First-principles data

| compound | space group | system | functional | result |
|---|---|---|---|---|
| Li3Zr3Se4S2 | Fddd, no. 70 | - | r²SCAN, from the optical spectrum | conduction-electron plasma energy 3.63 eV |
| CuSi2P3 | P31, no. 144 | - | TASK | calculated smallest vertical gap minus fundamental gap at the TASK level 0.29 eV |
| K2TiMoN4 | Pca21 | - | HSE06 | volume per atom 17 Å³ per atom |
| Li2BC | R3m | - | PBEsol | formation energy from the elements -0.3 eV per atom |
| Be2GeSiN4 | I-4, no. 82 | - | r2SCAN | crystallographic density Dx 4.15 g/cm^3; energy above the convex hull of competing phases 7 meV per atom; E_coh 5.49 eV per atom |
| molybdenum osmium germanide Mo6OsGe | Pm-3, no. 200 | - | r2SCAN | formation energy from the elements -0.1 eV per atom |
| CsTlTi4V6O24 | R-3, no. 148 | temperature: 300 | r²SCAN+U | r²SCAN+U Boltzmann transport lattice thermal conductivity κ_lat along [001] at 300 K 1.30 W/m-K |
| yttrium zirconium niobium nitride Y5Zr6NbN12 | P4/mmm, no. 123 | - | PBEsol | magnetic moment per atom 0.0 Bohr magnetons per atom |
| NiCoO2 | P21/m | - | r2SCAN | volume per atom 10 Å³ per atom |
| K2Mn4FeAlO12 | C2/m | - | r²SCAN+U | shear modulus of elasticity 39 GPa; E-modulus 97 GPa |
| Ta3C2H | R3m, no. 160 | - | r2SCAN | crystallographic density Dx 14.36 g/cm^3; energy above the convex hull of competing phases 29 meV per atom; E_coh 7.49 eV per atom; Fermi-level density of states 0.37 per eV per atom |
| K2(NO3)(N3) | Pmn21 | - | HSE06 | calculated Eg^dir 4.38 eV |
| La13Bi11O24Se12 | Amm2 | - | HSE06 | calculated bandgap 2.8 eV |
| RbK2Na6Bi3 intermetallic | P-3m1, no. 164 | - | HSE06 | calculated Eg^dir 0.52 eV |
| Sc4Ge2O4Te | C2/c, no. 15 | no spin | r2SCAN | crystallographic density Dx 4.83 g/cm^3; E_coh 6.02 eV per atom; Fermi-level density of states 0.109 per eV per atom |
| silver tungsten molybdenum oxide Ag2WMoO6 | Fm-3m, no. 225 | - | r2SCAN | volume per atom 12 Å³ per atom |